Computed values

| crystal | symmetry | theory | result |
|---|---|---|---|
| LiPd6Bi | P4/mmm | DFT-r2SCAN | formation energy from the elements -0.26 eV atom⁻¹ |
| SrAlSi2 | P-3m1 | DFT-r2SCAN | principal component of the electric field gradient at the strontium site 0.45 ×10²¹ V/m²; quadrupole asymmetry parameter for strontium 0.00; modulus of the strontium nuclear quadrupole coupling e²Qq/h 3.29 MHz; highest Sr NQR frequency 0.548 MHz; principal component of the electric field gradient at the aluminum site 0.68 ×10²¹ V/m²; quadrupole asymmetry parameter for aluminum 0.00 |
| MgFeV(P2O7)2 | P1 | r2SCAN+U | average Bader charge of Mg 1.79 e; average Bader charge of Fe 2.03 e; average Bader charge of V 2.09 e; average Bader charge of P 3.89 e; average Bader charge of O -1.53 e |
| Na5CuO2Te | P4/mmm | r2SCAN shifted to the HSE06 gap | index of refraction at 589 nm for light polarized perpendicular to the c-axis 1.96; nc(589 nm) 2.00 |